{"compound": "cubic Cu₃AsSe₄", "space_group": "P-43m, No. 215", "method": "r²SCAN", "remark": "doubtful; metallic, and in good metals electrons carry most of the heat; the lattice part leaves out scattering by electrons, so may be too high", "electron thermal conductivity ke at 300 K (WF law) [W/(m K)]": 16.00, "κl,avg (300 K) [W/(m K)]": 3.732, "orientation-averaged phonon thermal conductivity at 300 K for isotopically pure material [W/(m K)]": 3.765, "measured": "Cu3AsSe4 (I-42m): thermal conductivity = 1.9 W/(m K) (300 K)"}